Calculated properties

| formula | symmetry | system | theory | remark | result |
|---|---|---|---|---|---|
| Ir3Ru3V2 | Pm | neutral vanadium-on-ruthenium antisite (site 1 of 3), 32-atom supercell, referenced to the pure elements | DFT (LDA) | doubtful: it includes the strain energy of another functional's geometry | ΔEf -0.51 eV |
| Ni4Co2FeMn | P4mm | neutral iron vacancy, supercell of 32 atoms | DFT-r2SCAN | - | electronic density of states near the Fermi level (within about 0.4 eV) 0.776 states/eV per atom; spin polarization around the Fermi energy -56.69 %; total spin magnetic moment of the cell 47.96 μB; maximum atom-resolved spin moment 3.628 μB |
| MoCs2OBr5 | I4mm | (100) facet, 11.2 Å thick | DFT-PBEsol | - | maximum atom-resolved spin moment 0.436 μB |
| IrMo3Ta4 | Pmmm | neutral tantalum vacancy (next to 8 Mo), 32-atom supercell, referenced to the pure elements | DFT-HSE06 | doubtful: it includes the strain energy of another functional's geometry | ΔEf 5.92 eV |